At the r²SCAN+rVV10 level, VSi2O6 (space group C2/c) shows a magnetic moment per atom of 0.11 μB/atom. According to HSE06, the (001) face of tetragonal Pd$_4$Ag$_5$ intermetallic (space group I4/mmm) (6.0-Å-thick slab) (remark: doubtful) has a near-Fermi-level density of states (DOS, window half-width ≈ 0.2 eV) of 0.257 states/eV per atom. According to PBEsol, the point defect $\mathrm{Sc_{Nb}}$ in tetragonal NbW$_6$Mo intermetallic (space group P4/mmm) (1 in every 4 substituted) has a ΔE$_{sub}$ of 0.58 eV. At the HISS level, Y12In3Al (space group P4/mmm) shows a near-Fermi-level density of states (DOS, window half-width ≈ 0.4 eV) of 1.105 states/eV per atom. At the r²SCAN level, the point defect $\mathrm{Rh_{Ge}}$ in CuAl2-type FeGe$_2$ (1 in every 16 substituted) shows a near-Fermi-level density of states (DOS, window half-width ≈ 0.4 eV) of 0.469 states/eV per atom, a DOS spin polarization near E$_F$ of -18.80 %, a net μ$_{spin}$ per cell of 15.02 Bohr magnetons and a highest spin magnetic moment among all atomic sites of 2.241 Bohr magnetons. At the HSE06 level, the (100) surface of NbMoO4 (space group I-4m2) (6.0 Å film) shows a theoretical energy gap of 0.00 eV. According to HSE06, the point defect $\mathrm{Na_{Li}}$ in cubic LiZrPdAl intermetallic (space group F-43m) (1 in every 8 substituted) has a ΔE$_{sub}$ of 1.67 eV. According to HSE06, the point defect $\mathrm{Mg_{Pt}}$ in hexagonal platinum boride (Pt$_2$B) (space group P6$_3$/mmc) (1 in every 16 substituted) has a ΔE$_{sub}$ of -1.41 eV.